DFT results

[r2SCAN on HSE06 geometries] θ-Al2O3 (space group C2/m), N on O's site next to a vacancy of Al, charge +1, spin 1/2, on the Al site with 4 O at a mean 1.77 Å and the O site with 3 Al at a mean 1.83 Å, about C1 symmetry, nucleus: O with 3 Al at 1.74 to 1.90 Å, 2.63 Å from the atom with the most spin: electric quadrupole interaction constant eQV_zz/h of O-17 = 2.98 MHz, net spin within the atom's Voronoi cell = 0.019 electrons
[r2SCAN on HSE06 geometries] β-gallia (space group #12), defect pair of Fe on the Ga site and Al on the Ga site, charge +1, spin 2, on the Ga site with 6 O at a mean 2.00 Å and the Ga site with 6 O at a mean 2.00 Å, about C1 symmetry, nucleus: O with 1 Fe at 1.86 Å, 1 Ga at 1.90 Å and 1 Al at 1.99 Å, 1.86 Å from the atom with the most spin (remark: the ground state is unsure; the sign means little, as η is near 1): electric quadrupole interaction constant eQV_zz/h of O-17 = 5.11 MHz
[r2SCAN on HSE06 geometries] hafnium dioxide (HfO2) (space group #29), defect pair of Ta on the Hf site and La on the Hf site, charge -3, spin 1/2, about C1 symmetry, nucleus: O with 2 Hf at 2.03 to 2.09 Å and 1 Ta at 2.09 Å, 2.09 Å from the atom with the most spin (remark: the electron may be partly the host's own): electric quadrupole interaction constant eQV_zz/h of O-17 = 2.31 MHz, net spin within the atom's Voronoi cell = 0.037 electrons
[r2SCAN on HSE06 geometries] monoclinic ZrO2 (space group P21/c), Li on Zr's site, charge -2, spin 1/2, about C1 symmetry, nucleus: O with 3 Zr at 2.05 to 2.20 Å, 2.72 Å from the atom with the most spin (remark: this charge is never the stable one; the sign means little, as η is near 1): electric quadrupole interaction constant eQV_zz/h of O-17 = -1.24 MHz
[r2SCAN on HSE06 geometries] HZO (HfZrO4) (space group #7), defect pair of La on the Zr site and La on the Hf site, polar orthorhombic phase, Hf and Zr in alternate (001) planes, charge -1, spin 1/2, about C1 symmetry, nucleus: O with 1 Hf at 1.99 Å, 1 Zr at 2.15 Å, 1 O at 2.26 Å and 1 La at 2.57 Å, 2.26 Å from the atom with the most spin (remark: this charge is never the stable one; the defect's images may have set the spin's place): electric quadrupole interaction constant eQV_zz/h of O-17 = -6.38 MHz, net spin within the atom's Voronoi cell = 0.392 electrons
[r2SCAN on HSE06 geometries] A-type lanthanum(III) oxide, defect pair of Y on the La site and N on the O site, charge 0, spin 1/2, on the O site with 6 La at a mean 2.73 Å, about Cs symmetry, nucleus: O with 4 La at 2.36 to 2.45 Å, 5.01 Å from the atom with the most spin, mean of 2 alike: electric quadrupole interaction constant eQV_zz/h of O-17 = -0.48 MHz, net spin within the atom's Voronoi cell = 0.008 electrons
[r2SCAN on HSE06 geometries] HfSiO4 (space group I41/amd), Mn on Hf's site, charge -1, spin 2, about C2v symmetry, nucleus: O with 1 Si at 1.63 Å, 1 Mn at 2.10 Å and 1 Hf at 2.21 Å, 2.1 Å from the atom with the most spin, mean of 2 alike (remark: the sign means little, as η is near 1): electric quadrupole interaction constant eQV_zz/h of O-17 = 3.37 MHz
[r2SCAN on HSE06 geometries] rock-salt magnesia, defect pair of Ti on the Mg site and Na on the Mg site, charge 0, spin 1/2, about Cs symmetry, nucleus: O with 1 Ti at 1.98 Å, 4 Mg at 2.04 to 2.22 Å and 1 Na at 2.24 Å, 1.98 Å from the atom with the most spin: electric quadrupole interaction constant eQV_zz/h of O-17 = 1.16 MHz, net spin within the atom's Voronoi cell = -0.007 electrons